Computed values

We ran DFT-r2SCAN on Mg5Au4Zn2 in C2/m and found that its Au–Zn nearest-neighbor distance is 2.62 Å and its Mg–Au nearest-neighbor distance is 2.77 Å. We ran DFT-r2SCAN on NpB2 in P6/mmm and found that its closest B–B contact distance is 1.82 Å and its Np–B nearest-neighbor distance is 2.72 Å. When La4Pd3Si in Pmm2 is calculated with DFT-r2SCAN, the Pd–Si nearest-neighbor distance is 2.78 Å, the closest Pd–Pd contact distance is 2.95 Å, the La–Pd nearest-neighbor distance is 3.08 Å and the La–Si nearest-neighbor distance is 3.12 Å. When Ba3Sr3Sb2As4 in P-62m is calculated with r2SCAN+rVV10, the closest As–As contact distance is 2.54 Å, the closest Sb–Sb contact distance is 2.88 Å, the Sr–As nearest-neighbor distance is 3.17 Å and the Ba–As nearest-neighbor distance is 3.40 Å. When CuAu14Zn in Amm2 is calculated with DFT-r2SCAN, the Au–Zn nearest-neighbor distance is 2.75 Å, the Cu–Au nearest-neighbor distance is 2.75 Å and the closest Au–Au contact distance is 2.83 Å. We ran DFT-r2SCAN on BaCaGa in C2/m and found that its closest Ga–Ga contact distance is 3.06 Å, its Ca–Ga nearest-neighbor distance is 3.11 Å and its Ba–Ga nearest-neighbor distance is 3.50 Å. When C10H17BN4O5 in P21 is calculated with r2SCAN+rVV10, the H–O nearest-neighbor distance is 0.98 Å, the H–N nearest-neighbor distance is 1.02 Å, the C–H nearest-neighbor distance is 1.08 Å, the C–N nearest-neighbor distance is 1.16 Å, the H–B nearest-neighbor distance is 1.20 Å and the C–O nearest-neighbor distance is 1.23 Å. We ran DFT-r2SCAN on NaGaCr4S8 in F-43m and found that its Ga–S nearest-neighbor distance is 2.34 Å, its Cr–S nearest-neighbor distance is 2.35 Å and its Na–S nearest-neighbor distance is 2.50 Å. We ran DFT-r2SCAN on UPu2N4 in Pbam and found that its U–N nearest-neighbor distance is 2.12 Å and its Pu–N nearest-neighbor distance is 2.30 Å. We ran DFT-r2SCAN on Ti2CuGa3 in Fmmm and found that its Cu–Ga nearest-neighbor distance is 2.36 Å and its Ti–Ga nearest-neighbor distance is 2.80 Å. We ran DFT-r2SCAN on Ti2Pd3In2 in R-3m and found that its Ti–Pd nearest-neighbor distance is 2.60 Å and its Pd–In nearest-neighbor distance is 2.83 Å. We ran DFT-r2SCAN on La2Y3In in Cmmm and found that its Y–In nearest-neighbor distance is 3.19 Å and its La–Y nearest-neighbor distance is 3.48 Å.